DFT results

We ran PBEsol on Nb4CN3 (Cmm2) (remark: without LO-TO splitting) and found that its highest Γ-point phonon frequency is 643 1/cm.